r²SCAN with HSE06 band edges gives aluminum-site chromium in alpha-aluminum oxide (space group R-3c) (remark: a further charge may be stable; a charge may not be stable; this method missed its lab check) a lowest stable charge state of -2 e.
DD-RSH-CAM gives Ru on B's site in BN (space group F-43m) a lowest stable charge state of -2 e.
DD-RSH-CAM gives Ba on W's site in 2H-WSe2 (space group P63/mmc) a lowest stable charge state of -2 e.
r²SCAN with HSE06 band edges gives silicon-site rhenium in sinoite (disilicon dinitride oxide) (remark: a charge may not be stable; the carriers may be the host's own; a further charge may be stable) a lowest stable charge state of -4 e.